crystal & symmetry & case & theory & result \\
\hline
Y3Pd2Cu & P4/mmm & - & PET-OMat-S (machine-learned potential) & bulk modulus 79 GPa \\
AlB2-type HfB2 & P6/mmm & +2% uniaxial strain along [1-100] & r2SCAN & mean transverse strain -0.298 % \\
Al6As5N & P31m & - & PET-OMat-S+D3(BJ) (machine-learned potential) & formation energy -0.51 eV/atom \\
BaBiSbO6 & P312 & - & MN12-L & electron effective mass 0.45 m_e \\